Compound	Case	Functional	Remark	ΔE relative to on-surface B [eV]
B in a subsurface interstitial site below the Ni-terminated (100) face of Ni2Si in the δ phase	axes b < a < c, 1.9 B atoms/nm², most stable site up to 2.15 Å deep	RPBE on rescaled rev-vdW-DF2 geometries	the same calculation in rev-vdW-DF2 missed its lab check on pure metals	-0.49